Simulation summary

4H-SiC (#186), arsenic–vacancy complex (As_{Si}–V_{Si}), both on k sites of Si, spin moment 2 μB in charge state -1 and 1 μB in charge state -2 by DD-r²SCAN (remark: the spin is unsure; such values missed their lab check) -> vertical photoluminescence energy for electron capture at charge -1 0.64 eV, vertical photoionisation energy for electron release from charge state -2 1.38 eV, vertical emission energy for radiative capture of a hole by the defect in charge state -2 2.12 eV, E_opt (vertical), hole photoionization to the valence band from charge -1 2.87 eV
BN (F-43m), Mn on B's site, net spin 3 μB at charge +1 and 4 μB at charge 0, in a metastable form at charge +1 by r²SCAN (remark: a lower electronic state was found; such energies were too low in their lab check) -> vertical photoluminescence energy for electron capture at charge +1 3.00 eV, vertical photoionisation energy for electron release from charge state 0 4.09 eV, vertical emission energy for radiative capture of a hole by the defect in charge state 0 0.91 eV, E_opt (vertical), hole photoionization to the valence band from charge +1 1.99 eV
monoclinic HfO2, nitrogen–nitrogen complex (N_{O}–N_{O}), 3-fold Hf-coordinated O site (mean distance 2.08 Å) and 3-fold Hf-coordinated O site (mean distance 2.08 Å), total magnetic moment 2 μB for q = +2 and 1 μB for q = +1 by DD-r²SCAN (remark: the spin is unsure; such values missed their lab check) -> vertical photoluminescence energy for electron capture at charge +2 2.29 eV, vertical photoionisation energy for electron release from charge state +1 4.91 eV
GaN, phosphorus–gallium complex (P_{N}–Ga_{i}), M_tot = 1 μ_B at q = +2, M_tot = 0 μ_B at q = +1 by HISS (remark: one charge is never the lowest (negative U); such values missed their lab check) -> vertical photoluminescence energy for electron capture at charge +2 0.91 eV, vertical photoionisation energy for electron release from charge state +1 2.80 eV, vertical emission energy for radiative capture of a hole by the defect in charge state +1 1.26 eV, E_opt (vertical), hole photoionization to the valence band from charge +2 3.15 eV
MgO (Fm-3m), C on O's site, net spin 1 μB at charge -1 and 0 μB at charge -2 by HISS (remark: such values missed their lab check) -> vertical photoluminescence energy for electron capture at charge -1 0.92 eV, vertical photoionisation energy for electron release from charge state -2 3.34 eV, vertical emission energy for radiative capture of a hole by the defect in charge state -2 4.47 eV, E_opt (vertical), hole photoionization to the valence band from charge -1 6.89 eV
GaP, platinum-for-gallium substitution (Pt_{Ga}), M_tot = 0 μ_B at q = -1, M_tot = 1 μ_B at q = -2 by HSE06 (remark: the spin is unsure; a lower electronic state was found; such energies were too low in their lab check) -> vertical photoluminescence energy for electron capture at charge -1 0.54 eV, vertical photoionisation energy for electron release from charge state -2 1.06 eV, vertical emission energy for radiative capture of a hole by the defect in charge state -2 1.20 eV, E_opt (vertical), hole photoionization to the valence band from charge -1 1.72 eV
β-Si3N4 (#176), magnesium–silicon complex (Mg_{Si}–Si_{N}), at the N site with 3 Si neighbors (average distance 1.74 Å), spin moment 0 μB in the +3 charge state and 1 μB in the +2 charge state by DD-r²SCAN (remark: it has rearranged away from the named sites; such values missed their lab check) -> vertical photoluminescence energy for electron capture at charge +3 2.87 eV, vertical photoionisation energy for electron release from charge state +2 5.07 eV, vertical emission energy for radiative capture of a hole by the defect in charge state +2 1.88 eV, E_opt (vertical), hole photoionization to the valence band from charge +3 4.08 eV
HfZrO4 (#7), tungsten–hydrogen complex (W_{Hf}–H_{i}), total magnetic moment 1 μB for q = 0 and 2 μB for q = -1, metastable configuration at q = -1 by HISS (remark: the host also self-traps holes; such values missed their lab check) -> vertical emission energy for radiative capture of a hole by the defect in charge state -1 3.20 eV
cubic diamond (C), substitutional niobium impurity (Nb_{C}), M_tot = 0 μ_B at q = +1, M_tot = 1 μ_B at q = 0 by HSE06 (remark: such energies were too low in their lab check) -> vertical photoluminescence energy for electron capture at charge +1 2.04 eV, vertical photoionisation energy for electron release from charge state 0 3.40 eV, vertical emission energy for radiative capture of a hole by the defect in charge state 0 1.90 eV, E_opt (vertical), hole photoionization to the valence band from charge +1 3.26 eV
hexagonal La2O3 (P-3m1), Sr on La's site, net spin 2 μB at charge +1 and 1 μB at charge 0 by HISS (remark: the same atoms are lower as another defect; such values missed their lab check) -> vertical photoluminescence energy for electron capture at charge +1 3.80 eV
α-Al2O3 (#167), rhenium-for-aluminum substitution (Re_{Al}), M_tot = 3 μ_B at q = +1, M_tot = 2 μ_B at q = 0 by r²SCAN (remark: such energies were too low in their lab check) -> vertical photoluminescence energy for electron capture at charge +1 2.04 eV, vertical photoionisation energy for electron release from charge state 0 4.16 eV, vertical emission energy for radiative capture of a hole by the defect in charge state 0 3.00 eV, E_opt (vertical), hole photoionization to the valence band from charge +1 5.11 eV
monoclinic Ga2O3, sulfur-for-oxygen substitution (S_{O}), at the O site with 3 Ga neighbors (average distance 1.91 Å), spin moment 1 μB in the +1 charge state and 0 μB in the 0 charge state by HISS (remark: one charge is never the lowest (negative U); the host also self-traps holes; such values missed their lab check) -> vertical emission energy for radiative capture of a hole by the defect in charge state 0 0.56 eV, E_opt (vertical), hole photoionization to the valence band from charge +1 2.76 eV
anatase TiO2 (I41/amd), Cu on Ti's site, net spin 3 μB at charge 0 and 2 μB at charge -1 by DD-r²SCAN (remark: the same atoms are lower as another defect; such values missed their lab check) -> vertical photoluminescence energy for electron capture at charge 0 1.83 eV
InGaZnO4 (P2/m), Hf on In's site next to a vacancy of Ga, with its cations ordered, on the In site with 6 O neighbours at a mean 2.19 Å, net spin 3 μB at charge +3 and 2 μB at charge +2 by HISS (remark: the same atoms are lower as another defect; the spin is unsure; an unsure charge correction; such values missed their lab check) -> vertical photoluminescence energy for electron capture at charge +3 1.54 eV, E_opt (vertical), hole photoionization to the valence band from charge +3 2.50 eV
c-In2O3, molybdenum–vacancy complex (Mo_{In}–V_{In}), 6-fold O-coordinated In site (mean distance 2.19 Å) and 6-fold O-coordinated In site (mean distance 2.19 Å), total magnetic moment 1 μB for q = +3 and 0 μB for q = +2 by DD-r²SCAN (remark: one charge is never the lowest (negative U); such values missed their lab check) -> vertical photoluminescence energy for electron capture at charge +3 0.13 eV, vertical photoionisation energy for electron release from charge state +2 3.15 eV
cubic Y2O3 (#206), hydrogen in an interstitial position (H_{i}), M_tot = 0 μ_B at q = +1, M_tot = 1 μ_B at q = 0 by HISS (remark: one charge is never the lowest (negative U); the host also self-traps holes; such values missed their lab check) -> vertical emission energy for radiative capture of a hole by the defect in charge state 0 4.35 eV
quartz (SiO2) (#154), sulfur–hydrogen complex (S_{O}–H_{i}), total magnetic moment 1 μB for q = +2 and 0 μB for q = +1, metastable configuration at q = +1 by DD-r²SCAN (remark: the same atoms are lower as another defect; the pair isn't bound at some charges; such values missed their lab check) -> vertical photoluminescence energy for electron capture at charge +2 7.39 eV, vertical photoionisation energy for electron release from charge state +1 9.93 eV, vertical emission energy for radiative capture of a hole by the defect in charge state +1 0.65 eV, E_opt (vertical), hole photoionization to the valence band from charge +2 3.19 eV
diamond cubic Si (Fd-3m), In on Si's site next to Se on Si's site, net spin 0 μB at charge +1 and 1 μB at charge 0 by r²SCAN (remark: such energies were too low in their lab check) -> vertical photoluminescence energy for electron capture at charge +1 0.12 eV, vertical photoionisation energy for electron release from charge state 0 0.21 eV, vertical emission energy for radiative capture of a hole by the defect in charge state 0 0.57 eV, E_opt (vertical), hole photoionization to the valence band from charge +1 0.65 eV
rutile SnO2, molybdenum-for-tin substitution (Mo_{Sn}), M_tot = 0 μ_B at q = +2, M_tot = 1 μ_B at q = +1 by HSE06 (remark: such energies were too low in their lab check) -> vertical photoluminescence energy for electron capture at charge +2 0.76 eV, vertical photoionisation energy for electron release from charge state +1 2.50 eV, vertical emission energy for radiative capture of a hole by the defect in charge state +1 0.36 eV, E_opt (vertical), hole photoionization to the valence band from charge +2 2.10 eV
monoclinic ZrO2 (#14), carbon in an interstitial position (C_{i}), total magnetic moment 0 μB for q = +4 and 1 μB for q = +3, metastable configuration at q = +3 by HISS (remark: one charge is never the lowest (negative U); such values missed their lab check) -> vertical photoluminescence energy for electron capture at charge +4 0.75 eV, vertical photoionisation energy for electron release from charge state +3 4.75 eV
ceria (CeO2), scandium-for-cerium substitution (Sc_{Ce}), M_tot = 3 μ_B at q = +2, M_tot = 2 μ_B at q = +1 by HSE06 (remark: the same atoms are lower as another defect; such energies were too low in their lab check) -> vertical photoluminescence energy for electron capture at charge +2 1.57 eV, E_opt (vertical), hole photoionization to the valence band from charge +2 2.05 eV
AlN, manganese-for-aluminum substitution (Mn_{Al}), M_tot = 4 μ_B at q = 0, M_tot = 5 μ_B at q = -1 by HSE06 (remark: such energies were too low in their lab check) -> vertical photoluminescence energy for electron capture at charge 0 2.43 eV, vertical photoionisation energy for electron release from charge state -1 4.11 eV, vertical emission energy for radiative capture of a hole by the defect in charge state -1 1.48 eV, E_opt (vertical), hole photoionization to the valence band from charge 0 3.16 eV
CdTe, palladium-for-cadmium substitution (Pd_{Cd}), M_tot = 3 μ_B at q = +1, M_tot = 2 μ_B at q = 0 by r²SCAN (remark: such energies were too low in their lab check) -> vertical photoluminescence energy for electron capture at charge +1 0.89 eV, E_opt (vertical), hole photoionization to the valence band from charge +1 0.29 eV